{"compound": "bixbyite-type Tm2S3", "method": "PBEsol", "formation energy [eV/atom]": -2.12}
{"compound": "PbCsI2Br", "space_group": "Pnma", "system": "r2SCAN+rVV10 optimized structure", "method": "HISS", "computed band gap [eV]": 2.55}
{"compound": "AgHf", "space_group": "P4/nmm", "method": "HSEsol", "formation energy [eV/atom]": -0.13}
{"compound": "aragonite (CaCO3)", "method": "PBE0", "formation energy [eV/atom]": -2.34, "measured": "formation enthalpy = -1207 kJ/mol (BaCO3 type, 298 K)"}
{"compound": "rocksalt RbF", "system": "r²SCAN-relaxed geometry", "method": "r²SCAN with independent particles and HSE06's gap, at 589 nm", "refractive index": 1.44, "birefringence": 0.000, "measured": "refractive index = 1.388 (at 2000 nm)"}
{"compound": "zincblende BeTe", "method": "r²SCAN+rVV10", "formation energy [eV/atom]": -0.46}
{"compound": "chernovite-(Y) (YAsO4)", "system": "r²SCAN-relaxed geometry", "method": "PBE0", "computed band gap [eV]": 6.87}
{"compound": "α-MnAs", "method": "r²SCAN+rVV10", "lattice constant a [Å]": 3.730, "lattice constant c [Å]": 5.670, "measured": "a = 3.72, c = 5.71 Å (NiAs type (B8))"}